GaAlBN₃ [P3m1]; PET-OMat-S (machine-learned potential); C44 104.1 GPa